Relaxed structures from a DFT study of C on B's site next to Mg on B's site in BN (F-43m)

They can include metastable forms and reference structures, such as a clean host or a free molecule. Learned potentials proposed many of the starting structures, and made any amorphous part.

A periodic cell (B126CMgN128, charge -2), relaxed in DD-r2SCAN (22.4% exact exchange):
256
Lattice="-7.1836 7.1836 7.1836 7.1836 -7.1836 7.1836 7.1836 7.1836 -7.1836" pbc="T T T"
N 6.151 6.156 -4.613
N 8.071 4.49 -4.481
N 4.495 8.077 -4.471
B 7.18 3.594 -3.591
B 5.361 5.354 -3.631
B 8.995 5.37 -3.553
N 8.079 2.691 -2.686
N 6.284 4.478 -2.697
N 9.906 4.46 -2.679
N 4.464 6.252 -2.709
N 8.208 6.143 -2.547
N 6.091 8.201 -2.496
B 7.185 1.797 -1.795
B 5.39 3.592 -1.802
B 8.988 3.578 -1.782
B 3.58 5.376 -1.802
B 7.212 5.351 -1.766
B 5.301 7.148 -1.782
B 3.579 8.986 -1.771
B 1.795 10.777 -1.784
N 0.899 0.902 -0.9
N 8.082 0.898 -0.896
N 2.699 2.701 -0.911
N 6.289 2.69 -0.898
N 9.886 2.682 -0.887
N 8.09 4.446 -0.857
N 4.488 4.485 -0.903
N 6.279 6.247 -0.883
N 2.684 6.282 -0.9
N 4.425 8.042 -0.878
N 2.685 9.883 -0.885
B 5.623 8.741 -0.208
B -0.002 0.002 0.006
B 7.182 0 -0.001
B 1.806 1.809 -0.013
B 5.395 1.798 -0.006
B 8.984 1.789 0.008
B 3.598 3.597 -0.009
B 7.191 3.574 0.017
B 1.795 5.396 -0.009
B 5.388 5.377 0.004
B 8.992 5.367 0.019
B 7.188 7.123 0.05
B 3.57 7.191 0.022
B 1.794 8.984 0.008
N 0.889 -0.887 0.897
N 4.489 -0.891 0.9
N 8.079 -0.897 0.896
N -0.896 0.897 0.895
N 2.735 0.909 0.855
N 6.286 0.899 0.899
N 9.879 0.894 0.904
N 0.906 2.74 0.854
N 4.508 2.701 0.883
N 8.084 2.68 0.913
N -0.896 4.496 0.896
N 2.705 4.507 0.881
N 6.29 4.479 0.908
N 9.889 4.476 0.912
N 8.095 6.247 0.923
N 0.897 6.297 0.889
N 4.489 6.286 0.905
N 2.679 8.088 0.91
N 0.892 9.878 0.9
N 6.311 8.032 0.954
N 4.425 9.93 0.965
B 3.58 -1.786 1.808
B 7.172 -1.795 1.795
B 1.821 0.05 1.77
B 5.382 0.003 1.798
B 8.977 -0.004 1.795
B 12.551 -0.034 1.779
B 0.042 1.831 1.769
B 3.611 1.815 1.778
B 7.184 1.79 1.803
B 10.786 1.79 1.81
B -1.782 3.588 1.808
B 1.815 3.618 1.778
B 5.395 3.594 1.796
B 8.985 3.582 1.807
B 0.009 5.397 1.789
B 3.599 5.398 1.793
B 7.187 5.372 1.812
B -1.794 7.184 1.798
B 1.795 7.195 1.797
B 5.383 7.185 1.814
B -0.002 8.981 1.795
B 3.595 9.013 1.794
B 1.788 10.786 1.808
B -0.036 12.555 1.781
N 1.056 1.064 2.53
N 4.485 -2.677 2.713
N 2.689 -0.886 2.702
N 6.282 -0.894 2.697
N 9.87 -0.903 2.689
N 4.491 0.903 2.692
N 8.08 0.895 2.698
N -0.887 2.7 2.7
N 2.76 2.743 2.655
N 6.287 2.691 2.699
N 9.879 2.692 2.703
N -2.691 4.493 2.699
N 0.909 4.523 2.662
N 4.509 4.505 2.69
N 8.084 4.48 2.706
N -0.896 6.294 2.69
N 2.699 6.298 2.689
N 6.29 6.278 2.707
N 0.894 8.085 2.696
N 4.488 8.086 2.702
N -0.904 9.873 2.689
N 2.675 9.881 2.716
B 1.816 1.877 3.549
B 3.596 -3.597 3.601
B 5.377 -1.792 3.597
B 8.973 -1.799 3.587
B 3.578 0.009 3.596
B 7.179 -0.001 3.592
B 10.772 -0.006 3.592
Mg 0.014 0.071 3.613
B -1.809 1.841 3.645
B 5.382 1.796 3.593
B 8.98 1.793 3.598
B -3.6 3.607 3.604
B 0.047 3.583 3.597
B 3.608 3.614 3.577
B 7.184 3.586 3.6
B -1.785 5.39 3.592
B 1.804 5.395 3.58
B 5.394 5.391 3.595
B 8.978 5.388 3.601
B -3.591 7.182 3.595
B 0.002 7.186 3.589
B 3.594 7.192 3.589
B 7.184 7.181 3.598
B -1.798 8.979 3.587
B 1.792 8.986 3.597
B 5.388 8.978 3.591
N 0.988 2.776 4.385
N 6.282 -2.692 4.491
N 9.865 -2.702 4.483
N 4.486 -0.894 4.499
N 8.077 -0.897 4.486
N 2.687 0.902 4.487
N 6.283 0.896 4.49
N 9.873 0.898 4.492
N -2.724 2.737 4.504
N 4.489 2.695 4.487
N 8.081 2.691 4.495
N -4.498 4.499 4.497
N -0.892 4.507 4.481
N 2.719 4.519 4.477
N 6.286 4.486 4.494
N -2.693 6.289 4.49
N 0.899 6.293 4.484
N 4.497 6.293 4.49
N 8.081 6.285 4.495
N -4.49 8.081 4.49
N -0.897 8.083 4.486
N 2.693 8.084 4.492
N -2.697 9.873 4.484
B 1.778 3.577 5.332
B 7.183 -5.388 5.389
B 5.388 -3.595 5.39
B 8.974 -3.59 5.38
B 3.595 -1.799 5.4
B 7.18 -1.792 5.383
B 1.796 -0.02 5.398
B 5.38 0 5.39
B 8.977 0.001 5.388
B 3.573 1.792 5.381
B 7.18 1.791 5.387
B -1.798 3.63 5.385
B 5.381 3.585 5.384
B -3.593 5.392 5.398
B 0.002 5.389 5.382
B 3.591 5.392 5.375
B 7.181 5.385 5.394
B -5.388 7.185 5.393
B -1.791 7.186 5.384
B 1.794 7.184 5.382
B 5.39 7.183 5.389
B -3.588 8.98 5.382
B 3.597 8.975 5.39
C -0.467 1.506 5.846
N 6.286 -4.488 6.284
N 4.494 -2.698 6.295
N 8.078 -2.683 6.272
N 2.712 -0.895 6.325
N 6.283 -0.896 6.286
N 0.832 0.884 6.323
N 4.486 0.896 6.287
N 8.078 0.899 6.284
N 2.678 2.688 6.274
N 6.282 2.683 6.278
N -0.906 2.801 6.308
N -2.698 4.505 6.296
N 0.902 4.502 6.276
N 4.481 4.483 6.276
N 8.077 4.49 6.288
N -4.491 6.291 6.286
N -0.897 6.293 6.285
N 2.687 6.29 6.276
N 6.282 6.282 6.285
N -2.682 8.084 6.273
N 4.491 8.08 6.286
B 5.394 -5.393 7.19
B 3.601 -3.602 7.195
B 7.189 -3.576 7.17
B 5.39 -1.797 7.19
B 3.595 -0.003 7.195
B 7.183 0.003 7.181
B 1.766 1.805 7.169
B 5.38 1.79 7.177
B -3.585 3.585 7.224
B 0.003 3.622 7.185
B 3.574 3.582 7.168
B 7.176 3.581 7.176
B -5.396 5.397 7.197
B -1.8 5.393 7.189
B 1.79 5.386 7.168
B 5.375 5.376 7.173
B -3.579 7.192 7.172
B 3.581 7.177 7.172
N 4.497 -4.496 8.091
N 4.495 -0.897 8.092
N 2.677 0.894 8.077
N 6.283 0.899 8.08
N 0.884 2.696 8.08
N 4.476 2.682 8.071
N -4.51 4.511 8.092
N -0.904 4.502 8.086
N 2.679 4.482 8.071
N 6.276 4.457 8.05
N 4.455 6.279 8.05
B 3.6 -1.8 8.988
B 1.795 -0.009 8.986
B -0.011 1.79 8.99
B 3.578 1.79 8.972
B -1.832 3.582 8.971
B 1.783 3.588 8.973
B 5.373 3.577 8.966
B 3.576 5.375 8.965
N 2.696 -0.901 9.884
N 0.899 0.892 9.885
N 4.484 0.897 9.874
N -0.904 2.693 9.88
N 2.678 2.682 9.873
N 4.451 4.449 9.865
N 0.89 4.489 9.875
B 1.79 1.79 10.776
B -0.011 3.59 10.771
B 3.575 3.576 10.765
N -0.895 0.897 11.677
N -2.687 2.687 11.678
N 0.893 2.692 11.672

A periodic cell (B126CMgN128, charge +1, net moment 1 μB), relaxed in r2SCAN:
256
Lattice="-7.2192 7.2192 7.2192 7.2192 -7.2192 7.2192 7.2192 7.2192 -7.2192" pbc="T T T"
B 5.417 7.22 -5.412
N 6.319 6.316 -4.514
N 4.523 8.121 -4.502
B 5.419 5.41 -3.615
B 3.615 7.218 -3.608
N 4.506 2.705 -2.706
N 2.705 4.513 -2.706
N 6.333 4.495 -2.707
N 4.516 6.313 -2.707
N 2.709 8.121 -2.707
B 3.603 1.804 -1.804
Mg 7.196 1.826 -1.782
B 10.839 1.827 -1.803
B 1.803 3.612 -1.803
B 5.379 3.636 -1.796
B 9.08 3.627 -1.839
B 3.596 5.427 -1.811
B 7.224 5.409 -1.81
B 5.418 7.217 -1.807
B 3.611 9.024 -1.808
N 4.503 0.905 -0.9
N 2.703 2.711 -0.898
N 9.936 2.705 -0.906
N 0.903 4.517 -0.899
N 4.477 4.545 -0.891
N 8.121 4.495 -0.919
N 2.701 6.325 -0.902
N 6.318 6.312 -0.904
N 0.902 8.126 -0.903
N 4.514 8.12 -0.905
N 2.707 9.926 -0.905
N 8.261 0.766 -0.748
N 6.134 2.877 -0.72
B 3.605 -0.002 0.002
B 7.247 -0.031 0.032
B 10.841 -0.005 0.008
B 1.802 1.806 0.002
B 5.375 1.813 0.039
B 9.058 1.77 0.034
B 0.001 3.61 0
B 3.59 3.618 0.009
B 7.21 3.636 0.035
B 1.802 5.422 0
B 5.409 5.429 0.005
B 0.002 7.224 -0.001
B 3.612 7.221 -0.008
B 1.806 9.027 -0.01
N 0.9 -0.893 0.893
N 4.511 -0.902 0.903
N 8.126 -0.936 0.939
N 11.738 -0.905 0.904
N 2.702 0.904 0.906
N 6.314 0.905 0.911
N 9.963 0.898 0.94
N 0.901 2.709 0.904
N 4.47 2.72 0.944
N 8.12 2.705 0.908
N 2.697 4.521 0.91
N 6.305 4.545 0.937
N 9.926 4.508 0.899
N 0.904 6.329 0.91
N 4.508 6.324 0.906
N 8.121 6.313 0.898
N -0.894 8.124 0.907
N 2.712 8.123 0.897
N 0.904 9.933 0.895
B 3.612 -1.801 1.802
B 7.221 -1.819 1.82
B 10.832 -1.807 1.806
B 1.802 0.004 1.802
B 5.412 -0.002 1.809
B 9.033 -0.009 1.821
B -0.002 1.806 1.806
B 3.591 1.801 1.823
B 7.218 1.804 1.811
B 10.845 1.802 1.821
B -1.802 3.608 1.804
B 1.798 3.61 1.811
B 5.405 3.618 1.824
B 9.027 3.608 1.808
B 0 5.407 1.796
B 3.609 5.416 1.805
B 7.225 5.427 1.818
B 1.824 7.222 1.798
B 5.423 7.221 1.803
B -0.003 9.046 1.794
B 3.632 9.01 1.782
B 1.797 10.846 1.779
B 0 12.65 1.786
N 8.122 -2.716 2.717
N 2.711 -0.896 2.703
N 6.316 -0.904 2.711
N 9.933 -0.908 2.716
N 0.9 0.902 2.708
N 4.509 0.904 2.712
N 8.123 0.901 2.71
N -0.901 2.708 2.708
N 2.696 2.71 2.718
N 6.313 2.711 2.711
N 9.928 2.706 2.71
N 0.901 4.515 2.71
N 4.504 4.521 2.717
N 8.12 4.513 2.709
N -0.899 6.299 2.678
N 2.706 6.324 2.708
N 6.316 6.325 2.713
N 4.517 8.123 2.702
N 0.939 8.165 2.728
N -0.899 9.924 2.698
N 2.722 9.9 2.692
N -2.704 11.728 2.707
N 0.908 11.76 2.67
B 3.635 -3.593 3.617
B 7.222 -3.611 3.614
B 1.815 -1.789 3.599
B 5.419 -1.8 3.613
B 9.024 -1.807 3.612
B 0 0 3.609
B 3.612 0.004 3.612
B 7.219 0.001 3.611
B -1.8 1.804 3.614
B 1.798 1.804 3.616
B 5.412 1.806 3.612
B 9.024 1.805 3.61
B -0.002 3.609 3.612
B 3.603 3.61 3.616
B 7.217 3.612 3.611
B 10.826 3.607 3.61
B -1.813 5.403 3.605
B 1.801 5.414 3.613
B 5.414 5.422 3.612
B 9.021 5.412 3.61
B -0.032 7.196 3.608
B 3.616 7.222 3.59
B -1.839 8.989 3.576
C 1.841 9.068 3.573
B 0.034 10.847 3.553
N 1.08 10.015 4.334
N -1.057 7.985 4.372
N 4.519 -4.506 4.51
N 8.122 -4.512 4.515
N 2.744 -2.678 4.506
N 6.319 -2.705 4.514
N 0.905 -0.905 4.509
N 4.521 -0.893 4.514
N 8.122 -0.901 4.513
N -0.9 0.901 4.514
N 2.706 0.902 4.514
N 6.318 0.906 4.513
N -2.707 2.707 4.513
N 0.899 2.708 4.515
N 4.51 2.709 4.513
N 8.119 2.707 4.511
N -0.905 4.512 4.512
N 2.704 4.515 4.514
N 6.314 4.517 4.511
N 9.917 4.503 4.511
N -2.745 6.283 4.507
N 0.896 6.322 4.518
N 4.504 6.329 4.51
N 2.686 8.165 4.475
B 7.222 -5.412 5.415
B 5.424 -3.603 5.418
B 3.628 -1.788 5.414
B 7.221 -1.801 5.416
B 1.805 0 5.414
B 5.419 0.006 5.415
B 9.021 0.005 5.41
B -0.001 1.803 5.415
B 3.608 1.806 5.416
B 7.218 1.807 5.411
B -1.806 3.608 5.415
B 1.802 3.609 5.417
B 5.414 3.61 5.413
B 9.019 3.608 5.411
B -3.625 5.4 5.412
B -0.006 5.411 5.42
B 3.618 5.407 5.414
B 7.217 5.419 5.412
B -1.837 7.188 5.387
B 1.806 7.196 5.446
B 5.415 7.224 5.412
N 8.121 -6.313 6.315
N 6.318 -4.51 6.316
N 4.518 -2.704 6.317
N 2.708 -0.903 6.314
N 6.321 -0.898 6.319
N 0.9 0.901 6.314
N 4.514 0.904 6.318
N -0.903 2.706 6.317
N 2.706 2.708 6.315
N 6.317 2.709 6.315
N -2.71 4.509 6.317
N 0.902 4.512 6.319
N 4.517 4.509 6.314
N 8.119 4.514 6.314
N -4.516 6.315 6.317
N -0.902 6.315 6.316
N 2.736 6.299 6.313
N 6.314 6.321 6.313
N 4.507 8.124 6.308
B 7.218 -7.213 7.214
B 5.416 -5.41 7.219
B 3.616 -3.608 7.222
B 1.81 -1.81 7.215
B 5.418 -1.804 7.218
B 0.002 -0.002 7.216
B 3.607 0.001 7.216
B -1.8 1.803 7.214
B 1.8 1.804 7.214
B 5.414 1.809 7.218
B -3.607 3.608 7.213
B -0.001 3.608 7.22
B 3.611 3.608 7.216
B 7.215 3.616 7.21
B -5.418 5.419 7.214
B -1.805 5.414 7.219
B 1.809 5.403 7.227
B 5.415 5.415 7.215
N 6.315 -6.315 8.119
N 4.516 -4.512 8.123
N 6.32 -2.71 8.117
N 4.51 -0.905 8.115
N -0.9 0.901 8.119
N 2.697 0.902 8.11
N -2.705 2.705 8.119
N 0.902 2.707 8.121
N 4.511 2.708 8.117
N -4.508 4.51 8.119
N -0.903 4.509 8.124
N 2.712 4.507 8.124
N 6.316 4.515 8.115
B 3.608 -1.807 9.021
B 1.802 -0.001 9.018
B 5.406 -0.005 9.012
B 0.003 1.805 9.022
B 3.593 1.802 9.008
B -1.799 3.608 9.021
B 1.804 3.607 9.026
B 5.412 3.611 9.017
N 4.509 -2.712 9.921
N 2.698 -0.908 9.92
N 0.902 0.902 9.925
N 4.474 0.898 9.889
N -0.901 2.707 9.926
N 2.704 2.706 9.924
N -2.705 4.51 9.922
B 0.004 0.005 10.831
B 3.593 -0.009 10.819
B -1.795 1.808 10.827
B 1.804 1.805 10.828
B 3.606 3.608 10.826
N 0.901 -0.901 11.731
N -0.902 0.906 11.731
N 2.704 0.901 11.73
B 1.803 0.001 12.634

A periodic cell (B126CMgN128), relaxed in r2SCAN:
256
Lattice="-7.2192 7.2192 7.2192 7.2192 -7.2192 7.2192 7.2192 7.2192 -7.2192" pbc="T T T"
B 7.22 5.431 -5.432
B 5.418 7.219 -5.411
N 6.32 6.317 -4.514
N 4.523 8.12 -4.502
B 3.612 3.604 -3.605
B 5.422 5.406 -3.609
B 3.617 7.215 -3.605
N 4.507 2.702 -2.704
N 2.705 4.512 -2.704
N 6.334 4.498 -2.707
N 4.516 6.314 -2.705
N 2.709 8.121 -2.706
N 4.512 9.925 -2.707
B 3.609 1.804 -1.803
Mg 7.202 1.814 -1.788
B 10.834 1.827 -1.802
B 1.806 3.611 -1.801
B 5.384 3.633 -1.764
B 9.073 3.628 -1.836
B 3.597 5.426 -1.8
B 7.224 5.407 -1.81
B 5.418 7.215 -1.806
B 3.611 9.023 -1.808
N 4.505 0.905 -0.903
N 2.703 2.711 -0.898
N 9.934 2.705 -0.907
N 0.902 4.517 -0.899
N 4.474 4.55 -0.897
N 8.121 4.498 -0.92
N 2.698 6.328 -0.902
N 6.318 6.314 -0.904
N 0.901 8.127 -0.902
N 4.514 8.121 -0.904
N 2.707 9.926 -0.904
N 8.265 0.759 -0.755
N 6.16 2.86 -0.746
B 3.61 0.005 -0.003
B 7.25 -0.026 0.031
B 10.838 -0.007 0.01
B 1.804 1.808 0.001
B 5.382 1.842 0.032
B 9.048 1.765 0.033
B 0.001 3.609 -0.001
B 3.595 3.62 0.011
B 7.178 3.633 0.03
B 1.803 5.422 0.004
B 5.406 5.425 0.008
B 9.023 5.406 -0.008
B 0.002 7.224 0.001
B 3.61 7.22 -0.005
B 7.22 7.215 -0.004
B 1.805 9.027 -0.008
N 0.901 -0.893 0.892
N 4.513 -0.901 0.901
N 8.127 -0.939 0.94
N 11.739 -0.906 0.906
N 2.703 0.905 0.904
N 6.317 0.905 0.909
N 9.963 0.896 0.94
N 0.901 2.709 0.904
N 4.471 2.715 0.943
N 8.118 2.702 0.907
N 2.696 4.521 0.911
N 6.31 4.55 0.94
N 9.923 4.507 0.897
N 0.903 6.329 0.911
N 4.507 6.326 0.907
N 8.119 6.314 0.897
N -0.895 8.124 0.908
N 2.711 8.124 0.898
N 0.904 9.934 0.896
B 3.614 -1.797 1.8
B 7.224 -1.819 1.82
B 10.834 -1.81 1.81
B 1.805 0.008 1.799
B 5.417 0.005 1.804
B 9.034 -0.011 1.821
B -0.001 1.807 1.805
B 3.594 1.812 1.82
B 7.217 1.804 1.805
B 10.842 1.799 1.82
B 1.799 3.612 1.812
B 5.403 3.62 1.819
B 9.018 3.604 1.802
B -0.004 5.405 1.796
B 3.607 5.417 1.807
B 7.214 5.426 1.817
B 1.821 7.223 1.802
B 5.419 7.22 1.804
B -0.003 9.046 1.799
B 3.631 9.011 1.783
B 1.797 10.847 1.78
N 8.122 -2.718 2.718
N 2.713 -0.894 2.701
N 6.317 -0.904 2.711
N 9.934 -0.91 2.718
N 0.901 0.904 2.707
N 4.51 0.905 2.711
N 8.124 0.899 2.712
N -0.902 2.707 2.708
N 2.694 2.71 2.72
N 6.312 2.711 2.711
N 9.927 2.704 2.709
N 0.899 4.514 2.71
N 4.503 4.521 2.718
N 8.118 4.512 2.709
N -0.899 6.292 2.673
N 2.704 6.325 2.71
N 6.316 6.328 2.716
N 4.516 8.124 2.703
N 0.938 8.165 2.728
N -0.898 9.924 2.699
N 2.722 9.902 2.692
N -2.703 11.726 2.71
N 0.909 11.762 2.67
B 3.634 -3.591 3.617
B 7.224 -3.612 3.615
B 1.815 -1.787 3.599
B 5.421 -1.799 3.612
B 9.026 -1.81 3.616
B 0.002 0 3.608
B 3.614 0.008 3.609
B 7.22 0 3.611
B -1.801 1.803 3.614
B 1.799 1.807 3.615
B 5.413 1.808 3.61
B 9.024 1.803 3.609
B -0.003 3.61 3.612
B 3.602 3.612 3.615
B 7.215 3.611 3.608
B 10.824 3.605 3.608
B -1.816 5.403 3.604
B 1.798 5.416 3.616
B 5.41 5.422 3.611
B 9.017 5.409 3.607
B -0.045 7.191 3.61
B 3.612 7.223 3.593
B -1.838 8.985 3.585
C 1.839 9.07 3.575
B 0.031 10.847 3.56
N 1.082 10.017 4.332
N -1.05 7.978 4.369
N 4.518 -4.505 4.51
N 8.121 -4.513 4.515
N 2.744 -2.676 4.505
N 6.319 -2.705 4.514
N 0.907 -0.902 4.507
N 4.522 -0.893 4.513
N 8.122 -0.902 4.514
N -0.899 0.901 4.514
N 2.707 0.904 4.513
N 6.318 0.906 4.513
N 0.898 2.708 4.516
N 4.51 2.709 4.513
N 8.118 2.706 4.512
N -0.907 4.51 4.511
N 2.704 4.514 4.515
N 6.313 4.517 4.512
N 9.915 4.501 4.511
N -2.746 6.28 4.507
N 0.896 6.317 4.518
N 4.503 6.329 4.511
N 8.119 6.318 4.511
N 2.686 8.165 4.476
B 7.221 -5.412 5.415
B 5.422 -3.603 5.418
B 3.627 -1.788 5.413
B 7.222 -1.801 5.417
B 1.806 0 5.412
B 5.42 0.007 5.415
B 9.021 0.004 5.414
B -0.001 1.804 5.415
B 3.609 1.807 5.415
B 7.218 1.807 5.412
B -1.807 3.608 5.414
B 1.802 3.61 5.417
B 5.415 3.609 5.413
B 9.018 3.607 5.41
B -3.625 5.4 5.409
B -0.007 5.413 5.421
B 3.618 5.405 5.418
B 7.216 5.418 5.411
B -1.836 7.193 5.383
B 5.412 7.224 5.412
B 1.804 7.191 5.458
N 8.12 -6.314 6.315
N 6.318 -4.511 6.316
N 4.517 -2.704 6.316
N 2.708 -0.902 6.313
N 6.32 -0.898 6.32
N 0.9 0.901 6.313
N 4.514 0.904 6.318
N -0.903 2.706 6.317
N 2.706 2.707 6.316
N 6.317 2.708 6.315
N -2.71 4.508 6.317
N 0.902 4.51 6.321
N 4.519 4.507 6.314
N 8.119 4.514 6.314
N -4.516 6.315 6.316
N -0.902 6.312 6.316
N 2.74 6.292 6.313
N 6.313 6.321 6.313
N 4.506 8.124 6.309
B 7.218 -7.213 7.213
B 5.413 -5.411 7.219
B 3.611 -3.61 7.22
B 5.416 -1.805 7.218
B 3.606 0 7.215
B -1.8 1.802 7.214
B 1.8 1.803 7.215
B 5.415 1.808 7.22
B -3.607 3.609 7.213
B 0 3.608 7.221
B 3.612 3.607 7.219
B 7.215 3.616 7.211
B -5.417 5.421 7.212
B -1.803 5.417 7.217
B 1.81 5.403 7.23
B 5.416 5.414 7.217
N 6.315 -6.315 8.119
N 4.515 -4.513 8.122
N 6.319 -2.712 8.115
N 4.508 -0.906 8.114
N -0.901 0.901 8.119
N 2.696 0.901 8.11
N -2.705 2.706 8.119
N 0.902 2.706 8.121
N 4.511 2.706 8.118
N -4.508 4.511 8.119
N -0.903 4.508 8.124
N 2.713 4.505 8.126
N 6.317 4.515 8.116
B 5.414 -3.612 9.021
B 3.604 -1.81 9.019
B 1.8 -0.004 9.017
B 5.404 -0.007 9.014
B 0.002 1.803 9.022
B 3.594 1.799 9.01
B -1.799 3.609 9.021
B 1.806 3.605 9.029
B 5.413 3.609 9.022
N 4.507 -2.714 9.92
N 2.696 -0.91 9.918
N 0.901 0.902 9.924
N 4.474 0.896 9.889
N -0.901 2.707 9.926
N 2.705 2.704 9.926
N -2.705 4.511 9.921
B 0 0.004 10.831
B 3.593 -0.011 10.819
B -1.797 1.808 10.828
B 1.805 1.803 10.829
N -0.903 0.907 11.732
N 2.702 0.899 11.729
B 1.803 0 12.632
